Relaxed structures from a DFT study of ZrCp(NMe2)3 adsorbed on Si(111), with one CH3 on each top Si atom

They can include metastable forms and reference structures, such as a clean host or a free molecule. Learned potentials proposed many of the starting structures, and made any amorphous part.

A slab (C20H59N3Si54Zr), relaxed in r2SCAN+rVV10 with the first 27 atoms held:
137
Lattice="11.531 0 0 -5.7655 9.9862 0 0 0 35" pbc="T T F"
H 1.919 1.111 5
H 5.762 1.111 5
H 9.606 1.111 5
H -0.003 4.44 5
H 3.841 4.44 5
H 7.684 4.44 5
H -1.925 7.769 5
H 1.919 7.769 5
H 5.762 7.769 5
Si 1.922 1.11 6.495
Si 5.766 1.11 6.495
Si 9.609 1.11 6.495
Si 0 4.438 6.495
Si 3.844 4.438 6.495
Si 7.687 4.438 6.495
Si -1.922 7.767 6.495
Si 1.922 7.767 6.495
Si 5.766 7.767 6.495
Si 0 0 7.28
Si 3.844 0 7.28
Si 7.687 0 7.28
Si -1.922 3.329 7.28
Si 1.922 3.329 7.28
Si 5.766 3.329 7.28
Si -3.844 6.657 7.28
Si 0 6.657 7.28
Si 3.844 6.657 7.28
Si -0.001 -0.001 9.629
Si 1.921 3.328 9.629
Si 5.764 3.327 9.629
Si 9.608 3.328 9.628
Si 0 6.657 9.629
Si 3.843 6.656 9.628
Si 7.686 6.657 9.629
Si -1.922 9.985 9.629
Si 1.92 9.983 9.629
Si 0 2.219 10.414
Si 3.843 2.218 10.416
Si 7.686 2.216 10.412
Si -1.922 5.547 10.411
Si 1.923 5.546 10.414
Si 5.765 5.546 10.414
Si -3.844 8.876 10.414
Si -0.001 8.874 10.417
Si 3.844 8.874 10.413
Si -0.003 2.218 12.764
Si 3.842 2.216 12.767
Si 7.685 2.213 12.76
Si -1.92 5.546 12.759
Si 1.924 5.544 12.764
Si 5.765 5.544 12.763
Si -3.844 8.874 12.764
Si -0.003 8.871 12.769
Si 3.843 8.872 12.763
Si 7.691 4.433 13.542
Si 1.918 1.107 13.555
Si 5.764 1.105 13.556
Si 9.608 1.104 13.551
Si 0.001 4.438 13.554
Si 3.845 4.434 13.56
Si -1.926 7.76 13.56
Si 1.923 7.762 13.555
Si 5.766 7.763 13.552
C 7.693 4.427 15.447
C 1.915 1.104 15.461
C 5.766 1.105 15.463
C 9.611 1.109 15.456
C 3.847 4.434 15.468
C -0.001 4.452 15.46
C -1.931 7.76 15.465
C 1.924 7.757 15.46
C 5.778 7.764 15.459
H 2.507 0.272 15.846
H 10.026 2.043 15.836
H 8.3 3.608 15.836
H 6.677 4.305 15.828
H 0.435 5.374 15.847
H 8.097 5.36 15.845
H 6.391 6.946 15.843
H 0.913 7.612 15.845
H 6.189 8.701 15.841
H 6.372 0.285 15.853
H 10.213 0.288 15.851
H 0.9 1.002 15.852
H 4.753 0.987 15.853
H 8.599 1.006 15.854
H 2.337 2.029 15.858
H 6.171 2.039 15.857
H 0.575 3.614 15.858
H 4.448 3.611 15.857
H 2.834 4.324 15.859
H -1.018 4.378 15.851
H 4.259 5.366 15.861
H -1.319 6.951 15.87
H 2.55 6.952 15.851
H -2.941 7.64 15.861
H 4.771 7.647 15.864
H -1.535 8.701 15.851
H 2.303 8.7 15.857
H -0.086 8.62 17.725
H -1.46 3.215 17.751
H -2.106 9.908 17.825
H 6.903 5.212 17.98
H 6.772 7.87 18.225
H 8.475 3.613 18.397
H 0.513 4.467 18.505
C -2.003 3.516 18.659
H 0.185 7.284 18.845
C -0.26 8.28 18.757
C 6.909 5.761 18.91
C -2.247 9.57 18.863
C 6.837 7.164 19.04
N -1.674 8.264 19.079
H -3.316 9.577 19.076
N -1.474 4.745 19.206
H 9.628 2.681 19.372
C -0.048 4.586 19.445
H 0.303 8.955 19.421
H 3.993 0.343 19.506
Zr -2.355 6.498 19.918
H 0.364 5.442 19.984
H 0.152 3.692 20.057
C 7.005 5.205 20.209
H 7.087 4.154 20.445
C 6.893 7.48 20.417
H -4.655 8.471 20.847
C 6.991 6.267 21.142
N -1.37 6.656 21.728
H -1.006 8.716 21.725
H -1.618 4.601 22.085
H 7.055 6.173 22.215
C -0.97 7.866 22.408
C -1.312 5.511 22.611
H 0.056 7.784 22.799
H -0.292 5.347 22.989
H -1.621 8.092 23.269
H -1.966 5.629 23.49

A slab (C20H59N3Si54Zr), relaxed in r2SCAN+rVV10 with the first 27 atoms held:
137
Lattice="11.531 0 0 -5.7655 9.9862 0 0 0 35" pbc="T T F"
H 1.919 1.111 5
H 5.762 1.111 5
H 9.606 1.111 5
H -0.003 4.44 5
H 3.841 4.44 5
H 7.684 4.44 5
H -1.925 7.769 5
H 1.919 7.769 5
H 5.762 7.769 5
Si 1.922 1.11 6.495
Si 5.766 1.11 6.495
Si 9.609 1.11 6.495
Si 0 4.438 6.495
Si 3.844 4.438 6.495
Si 7.687 4.438 6.495
Si -1.922 7.767 6.495
Si 1.922 7.767 6.495
Si 5.766 7.767 6.495
Si 0 0 7.28
Si 3.844 0 7.28
Si 7.687 0 7.28
Si -1.922 3.329 7.28
Si 1.922 3.329 7.28
Si 5.766 3.329 7.28
Si -3.844 6.657 7.28
Si 0 6.657 7.28
Si 3.844 6.657 7.28
Si 0 0.001 9.629
Si 3.844 0 9.629
Si 7.688 0 9.628
Si -1.921 3.331 9.628
Si 1.922 3.33 9.629
Si 5.765 3.33 9.629
Si -3.844 6.658 9.629
Si 0.001 6.658 9.629
Si 3.842 6.658 9.629
Si 0.001 2.22 10.414
Si 3.844 2.219 10.414
Si 7.69 2.22 10.409
Si 1.922 5.548 10.416
Si 5.765 5.549 10.414
Si -1.92 5.55 10.415
Si -3.843 8.877 10.416
Si 0.001 8.877 10.414
Si 3.845 8.876 10.413
Si 0 2.221 12.763
Si 3.842 2.22 12.764
Si 7.691 2.223 12.756
Si 1.919 5.547 12.767
Si 5.761 5.549 12.763
Si -1.92 5.551 12.765
Si -3.844 8.875 12.767
Si 0.001 8.878 12.764
Si 3.843 8.874 12.763
Si 5.771 1.115 13.543
Si 9.611 1.108 13.548
Si 7.686 4.442 13.547
Si 1.921 1.108 13.553
Si -0.002 4.438 13.562
Si 3.842 4.439 13.557
Si -1.92 7.769 13.559
Si 1.922 7.766 13.556
Si 5.765 7.766 13.558
C 5.8 1.105 15.447
C 1.922 1.117 15.459
C 9.616 1.109 15.455
C 0 4.439 15.469
C 3.854 4.431 15.463
C 7.701 4.433 15.45
C -1.918 7.773 15.467
C 1.928 7.769 15.461
C 5.767 7.765 15.465
H 6.473 0.324 15.806
H 10.219 0.285 15.844
H 8.604 1.001 15.847
H 10.028 2.041 15.845
H 2.306 2.065 15.84
H 4.458 3.604 15.841
H 8.329 3.623 15.822
H 8.096 5.371 15.846
H 2.335 8.704 15.849
H 2.551 0.318 15.856
H 4.807 0.91 15.857
H 0.914 0.981 15.854
H 6.147 2.058 15.851
H 0.605 3.619 15.86
H -1.012 4.325 15.863
H 2.845 4.319 15.865
H 6.698 4.293 15.859
H 0.408 5.373 15.859
H 4.271 5.359 15.858
H 6.369 6.941 15.853
H -1.303 6.962 15.862
H 2.536 6.953 15.856
H -2.929 7.651 15.859
H 0.919 7.655 15.861
H 4.754 7.655 15.858
H -1.52 8.714 15.852
H 6.18 8.697 15.855
H 3.813 1.9 17.73
H 0.18 9.431 17.788
H 7.923 2.375 17.913
H 2.814 9.791 18.179
H 9.634 2.515 18.36
H 4.987 3.903 18.36
H 8.587 3.949 18.356
C 8.618 2.875 18.598
H 3.94 0.433 18.717
C 0.715 9.261 18.71
C 3.903 1.521 18.759
C 2.098 9.453 18.915
H 2.976 1.807 19.28
N 5.066 2.065 19.419
C 5.017 3.52 19.392
H 4.119 3.9 19.903
H 5.892 3.951 19.885
C 0.144 8.834 19.933
N 8.25 2.631 19.973
H -0.898 8.61 20.106
Zr 6.734 1.275 20.347
C 2.384 9.146 20.268
H -2.428 4.413 20.716
H 3.357 9.202 20.735
H -1.36 3.005 20.787
C 9.122 3.325 20.89
C 1.177 8.757 20.893
H 8.811 3.148 21.921
H 1.061 8.467 21.927
H 4.548 2.566 22.182
N 6.4 1.6 22.353
H 8.197 0.654 22.903
C 5.223 2.191 22.953
C 7.306 1.095 23.36
H 4.668 1.463 23.565
H 5.489 3.03 23.613
H 6.836 0.324 23.991
H 7.649 1.897 24.031
